DFT results

Task: estimate the HSE06+BSE result for a (010)-oriented slab of thallium monofluoride (thickness ≈ 9 Å).
Answer: binding energy of the first direct exciton 1.224 eV and spectral position of the lowest-energy bright exciton 3.078 eV

Task: estimate the DFT-LDA result for a neutral As-on-Ti antisite in a sheet of Ti2SiAsTe2 (24-atom cell) (remark: doubtful).
Answer: E_vac − E_F 4.8 eV

Task: estimate the SCAN0 result for NiIrRa2O6 [Fm-3m] (remark: doubtful).
Answer: calculated widest DOS gap near the Fermi level E_F 2.379 eV, calculated HOMO-LUMO gap 2.379 eV and highest spin moment of any atom 1.813 μ_B

Q: What does r2SCAN meta-GGA give for a neutral vacancy on the gallium sublattice (site 2 of 2) in Ga2NAs [Pmc21] (32-atom host supercell, chemical potentials taken from the elemental phases)?
A: The formation enthalpy is 2.9 eV.

Task: estimate the r2SCAN meta-GGA result for an indium substitutional on calcium in AuScCaSe3 [P21/m] (1 in every 4 substituted).
Answer: cell parameter a 8.107 Å, lattice constant b 3.932 Å, cell parameter along the c axis 9.081 Å, average nearest-neighbor distance at the 7-coordinate dopant site 3.082 Å and volumetric strain based on volume per atom 3.287 %

Task: estimate the optB88-vdW result for Sc substituting for Ti in TiAuAl [F-43m] (1 in 8) (remark: doubtful: it includes the strain energy of another functional's geometry).
Answer: substitution energy E_sub -0.3 eV

Q: What does GGA-PBEsol give for the (11-20) surface of KGdS2 [R-3m] (8.1 Å film)?
A: The ionization potential is 4.5 eV.

Task: estimate the PBEsol+DMFT result for Rh substituting for Ni in 2H-BaNiO3 [P63/mmc] (1 in 6).
Answer: largest lasting magnetic moment of any d shell in the paramagnetic regime 0.682 μ_B and highest instantaneous on-site magnetic moment of the d electrons 1.406 μ_B

Q: What does GGA-PBEsol give for WNb4Si3(101) [I4/mcm] (11.2 Å thick)?
A: The E_vac − E_F is 4.1 eV.

Task: estimate the HISS result for InCsBr3(10-10) [R-3] (4.7 Å thick).
Answer: electron affinity χ 3.0 eV

Q: What does HSE03 give for the (11-20) surface of LaPtPdIn [P-6m2] (11.5 Å film)?
A: The calculated electronic band gap is 0.0 eV.

Q: What does GGA-PBEsol give for pyrochlore yttrium iridate?
A: The ΔE_f is -2.2 eV atom⁻¹.

Task: estimate the PBEsol+D3(BJ) result for BeMgSe2(11-20) [P3m1] (11.6 Å thick).
Answer: calculated smallest direct gap 2.854 eV

Task: estimate the HSE06 hybrid DFT result for a chromium substitutional on tantalum (6-fold site) in tantalum(III) nitride [P-62m] (x_Cr = 11.1%) (remark: doubtful: the cells may differ in a second way, such as a distortion that only some of them made, so their differences needn't come from the stated change).
Answer: total magnetic moment per cell 2.101 μ_B and highest spin moment of any atom 2.357 μ_B

Task: estimate the GGA-PBEsol result for a neutral vacancy on the gold sublattice in AuCuRb2Cl6 [I4/mmm] (periodic cell with 40 atoms) (remark: doubtful: the moment doesn't fit the electron count, so bands are partly filled on this k-mesh).
Answer: calculated HOMO-LUMO gap 0.000 eV

Q: What does vdW-DF give for Fe2Sr2CaBa3O12 [P-4] (remark: doubtful: it includes the strain energy of another functional's geometry)?
A: The formation energy referenced to the I4/m phases of Ba2SrFeO6 and Ca2SrFeO6 is 22.30 meV/atom.

Task: estimate the GGA-PBEsol result for HfFe2Si2(010) [Pbcm] (3.5 Å thick).
Answer: average nearest-neighbor distance 2.273 Å, film thickness t from the outermost nuclear positions 2.829 Å and min. internuclear distance 2.251 Å

Task: estimate the r2SCAN meta-GGA result for Mo3TaSeS5Te2 [Cm].
Answer: calculated electronic band gap 0.0 eV

Q: What does GGA-PBEsol give for Ti2MoHf2S5Se5 [Cm]?
A: The DOS near E_F (about ±0.4 eV) is 0.399 states/eV per atom, the spin polarization near the Fermi level is 10.25 % and the highest spin moment of any atom is 0.726 μ_B.

Q: What does MACE-MPA-0 (machine-learned potential) give for Cd4SSe3 [Amm2]?
A: The G_H is 13.03 GPa, the VRH-averaged elastic modulus E is 35.36 GPa, the VRH Poisson's ratio is 0.357, the longitudinal wave velocity of the polycrystalline aggregate is 3.390 km/s, the isotropic aggregate V_S is 1.598 km/s and the θ_D^el is 173.8 K.

Task: estimate the r2SCAN meta-GGA result for PbSnLa4O10 [P2/m].
Answer: mean atomic volume 14 Å³ per atom

Task: estimate the TM result for a silver substitutional on strontium in strontium dialuminate [C2/c] (1 in every 4 substituted) (remark: doubtful: it includes the strain energy of another functional's geometry).
Answer: substitution energy E_sub 7.8 eV

Task: estimate the HSE06 hybrid DFT result for Cd2RbCsP2(11-20) [P-3m1] (11.0 Å thick).
Answer: calculated smallest direct gap 1.407 eV

Q: What does DFT-LDA give for Ba4Sr4Si3Ge [P-43m] (remark: doubtful: it includes the strain energy of another functional's geometry)?
A: The formation energy referenced to the F-43m phases of BaSrSi and BaSrGe is -0.351 meV/atom.

Q: What does vdW-DF3-opt1 give for Ga2CuPtSr [P4/nmm]?
A: The ΔE_f is -0.6 eV atom⁻¹.

Task: estimate the HSE06 hybrid DFT result for Sc4Te5Se [C2].
Answer: calculated electronic band gap 1.1 eV

Q: What does optB88-vdW give for a neutral P interstitial in Sr4PtPd5P6 [Immm] (32-atom cell, from the pure elements) (remark: doubtful: it includes the strain energy of another functional's geometry)?
A: The formation enthalpy is 2.8 eV.

Task: estimate the r2SCAN meta-GGA result for a tungsten substitutional on molybdenum (next to 8 Ge and 2 Si) in MoGeSi [P4/mmm] (1 in every 8 substituted).
Answer: DOS near E_F (about ±0.4 eV) 0.153 states/eV per atom

Task: estimate the HISS result for Ni2Co2Ru3(010) [Cm] (6.4 Å thick) (remark: doubtful: the run may have ended in a false, metastable or unconverged electronic or spin state).
Answer: total magnetic moment per atom 1.7 μB/atom

Q: What does HSE06 hybrid DFT give for In2AsSb(110) [Pmc21] (7.7 Å thick)?
A: The electron affinity χ is 3.8 eV.

Task: estimate the r2SCAN meta-GGA result for Rh substituting for Co in a sheet of CoAlCl6 (1 in 4).
Answer: cell parameter a 5.891 Å, separation of the outermost nuclei along the surface normal 2.660 Å, average nearest-neighbor distance at the 6-coordinate dopant site 2.343 Å and relative variation of the area per atom 0.983 %

Task: estimate the r2SCAN meta-GGA result for A15 triniobium aluminide [Pm-3n].
Answer: cell parameter a 5.180 Å, mass per unit volume 7.305 g cm⁻³, average nearest-neighbor distance 2.666 Å and average distance from Al to its 12 nearest neighbors 2.896 Å
When it is measured, a = 5.187 Å (A15, pressed powder fired in helium) and the density is 7.29 g/cm³.